Simulation summary

Compound & Case & Theory & Remark & Result \\
\hline
bare Cu(100) & ordered monolayer of the sulfonic acid C12H26O3S (R-SO3H → RSO3* + ½ H2, R = dodecyl) & BEEF-vdW on rev-vdW-DF2 geometries & not checked against measurements; a small difference, which magnifies errors & reaction energy per added molecule (on going from 3.94 to 4.51 per nm², negative if favourable) -2.0 eV; reaction energy per added molecule (on going from 4.51 to 5.26 per nm², negative if favourable) 2.3 eV \\
clean (110) facet of W & inhibitor layer of ethanol (bound by EtOH → C2H5O* + ½ H2), A = 1.48 nm² per cell & RPBE//r2SCAN+rVV10 & r2SCAN+rVV10 missed its lab check on layers' densities and losses & reaction energy per added molecule (from 5.4 to 6.1 per nm²) 0.25 eV; reaction energy per added molecule (from 6.1 to 6.7 per nm²) 0.66 eV; reaction energy per added molecule (from 6.7 to 7.4 per nm²) 1.25 eV \\
bare monoclinic HfO2(-111) & ordered monolayer of the thiol C12H23F3S (R-SH → RS* + H*, R = 12,12,12-trifluorododecyl, H* on a surface anion) & r2SCAN+rVV10 on rev-vdW-DF2 geometries & not checked against measurements; a small difference, which magnifies errors; at one density or more, protons moved, so the layer isn't quite the equation's product & reaction energy per added molecule (on going from 2.29 to 4.58 per nm², negative if favourable) -1.4 eV \\
amorphous SiO₂ surface bearing 4.1 OH groups per nm² & inhibitor layer of 3-hexyne (bound by hexyne + H* → C6H11*), A = 1.45 nm² per cell & optB88-vdW//r2SCAN+rVV10 & r2SCAN+rVV10 missed its lab check on layers' densities and losses; one patch of a glass that a learned potential made; the slab has a lower form; this layer may not form & reaction energy per added molecule (from 0 to 0.7 per nm²) -1.79 eV; reaction energy per added molecule (from 0.7 to 1.4 per nm²) -1.60 eV; reaction energy per added molecule (from 1.4 to 2.1 per nm²) -1.64 eV; reaction energy per added molecule (from 2.1 to 2.8 per nm²) -1.54 eV; reaction energy per added molecule (from 2.8 to 3.4 per nm²) -1.35 eV; reaction energy per added molecule (from 3.4 to 4.1 per nm²) -0.43 eV \\
amorphous Al₂O₃ surface bearing 7.2 OH groups per nm² & inhibitor layer of (dimethylamino)trimethylsilane (bound by SiMe3(NMe2) + H* → SiC3H9* + C2H7N), A = 1.11 nm² per cell & ωB97M-V//r2SCAN+rVV10 & r2SCAN+rVV10 missed its lab check on layers' densities and losses; one patch of a glass that a learned potential made; the slab has a lower form & reaction energy per added molecule (from 0 to 0.9 per nm²) -1.12 eV; reaction energy per added molecule (from 0.9 to 1.8 per nm²) -1.16 eV; reaction energy per added molecule (from 1.8 to 2.7 per nm²) -1.02 eV; reaction energy per added molecule (from 2.7 to 3.6 per nm²) -0.47 eV \\
clean (110) facet of Mo & inhibitor layer of C6H6 (bound by C6H6 → C6H5* + ½ H2), A = 1.54 nm² per cell & rev-vdW-DF2//r2SCAN+rVV10 & r2SCAN+rVV10 missed its lab check on layers' densities and losses & reaction energy per added molecule (from 0 to 0.7 per nm²) -1.82 eV; reaction energy per added molecule (from 0.7 to 1.3 per nm²) -1.79 eV; reaction energy per added molecule (from 1.3 to 2 per nm²) -1.53 eV; reaction energy per added molecule (from 2 to 2.6 per nm²) -1.38 eV; reaction energy per added molecule (from 2.6 to 3.3 per nm²) 1.01 eV \\
amorphous TiO₂ surface bearing 4.1 OH groups per nm² & inhibitor layer of 3-hexyne (bound by hexyne + H* → C6H11*), A = 1.46 nm² per cell & r2SCAN+rVV10 & this method missed its lab check on layers' densities and losses; one patch of a glass that a learned potential made; sensitive to the site & reaction energy per added molecule (from 0 to 0.7 per nm²) -1.95 eV; reaction energy per added molecule (from 0.7 to 1.4 per nm²) -1.74 eV; reaction energy per added molecule (from 1.4 to 2 per nm²) -1.76 eV; reaction energy per added molecule (from 2 to 2.7 per nm²) -1.59 eV; reaction energy per added molecule (from 2.7 to 3.4 per nm²) -1.24 eV \\
bare TiN(100) & inhibitor layer of diethyl sulfide (bound by Et2S → C2H5S* + C2H5*), 1.78 nm² cell & rev-vdW-DF2//r2SCAN+rVV10 & r2SCAN+rVV10 missed its lab check on layers' densities and losses & reaction energy per added molecule (from 0 to 0.6 per nm²) -1.19 eV; reaction energy per added molecule (from 0.6 to 1.1 per nm²) -1.22 eV; reaction energy per added molecule (from 1.1 to 1.7 per nm²) -1.16 eV; reaction energy per added molecule (from 1.7 to 2.2 per nm²) -0.90 eV \\
clean (0001) facet of Ru & inhibitor layer of trimethoxy(propyl)silane (bound by Si(nPr)(OMe)3 → SiC6H15O3* + ½ H2), A = 1.57 nm² per cell & RPBE//r2SCAN+rVV10 & r2SCAN+rVV10 missed its lab check on layers' densities and losses & reaction energy per added molecule (from 0 to 0.6 per nm²) 1.04 eV; reaction energy per added molecule (from 0.6 to 1.3 per nm²) 1.31 eV; reaction energy per added molecule (from 1.3 to 1.9 per nm²) 2.02 eV; reaction energy per added molecule (from 1.9 to 2.5 per nm²) 4.22 eV \\